First-principles data

| Formula | Functional | Remark | Step-down hop rate per path at 25 °C [s⁻¹] | Step-down hop rate per path at 100 °C [s⁻¹] | Step-down hop rate per path at 250 °C [s⁻¹] | Step-down hop rate per path at 400 °C [s⁻¹] |
|---|---|---|---|---|---|---|
| a single Hf adatom at a close-packed step of Rh(100) | transition-state theory on RPBE with PBEsol's prefactor | the same calculation in r2SCAN+rVV10 missed its lab check on barriers | 5.1e-15 | 1.1e-09 | 0.0013 | 3.1 |